According to DFT-PBEsol, a neutral Sn-on-Si antisite (site 2 of 4) in SnSi7Ge8 (Amm2) (32-atom cell, from the pure elements) has a formation energy E_f of 0.29 eV.
According to EV93, the (11-20) facet of Ag2LaSrGe2 (P-3m1, No. 164) (6.8 Å film) has a work function Φ of 3.26 eV.
At the hybrid DFT (HSE06) level, a neutral vacancy on the Sc sublattice (V_Sc) in a sheet of BiScTe3 (35-atom cell) (remark: doubtful) shows an ionisation energy of 6.18 eV.
At the DFT (r2SCAN) level, V substituting for Te in a sheet of Te2SeO7 (1 in 8) shows an ionisation energy of 7.40 eV.
At the DFT-PBEsol level, a neutral Cu-on-Zn antisite (Cu_Zn) in Zn2Cu2Mg3P4 (P-3m1, No. 164) (33-atom cell) shows a density of states within about 0.4 eV of the Fermi energy of 0.113 states/eV per atom.
According to MS-PBEl, Pt-site Ag (Ag_Pt) in Ga2ZnPt2 (P-3m1, No. 164) (8.33% Ag) has a density of states within about 0.4 eV of the Fermi energy of 0.287 states/eV per atom.
According to hybrid DFT (HSE06), a neutral vacancy on the Ti sublattice (V_Ti) in TiZrAs2Te2 (Imm2, No. 44) (30-atom cell, from the pure elements) (remark: doubtful: it includes the strain energy of another functional's geometry) has a formation energy E_f of 4.83 eV.
At the DFT-PBEsol level, Te-site P (P_Te) (next to 2 Ac, 3 Na and 1 Sb) in AcNa2SbTe4 (P2/m, No. 10) (1 in 16) shows a substitution energy E_sub of 1.75 eV.
At the AM05 level, Nb-site Co (Co_Nb) in A15 triniobium aluminide (Pm-3n, No. 223) (1 in 24) shows a density of states within about 0.4 eV of the Fermi energy of 1.160 states/eV per atom.
According to DFT (r2SCAN), As substituting for Te in Ba2GeTe2F2 (P-4m2) (1 in 8) has a substitution energy E_sub of 1.26 eV.
At the DFT (r2SCAN) level, InGaN2 (R3m) shows a lattice parameter a of 3.360 Å and a c-axis length of 16.59 Å.
At the r²SCAN+D3(BJ)-ATM level, SrBiO3 (R-3) shows a formation energy per atom of -2.02 eV atom⁻¹.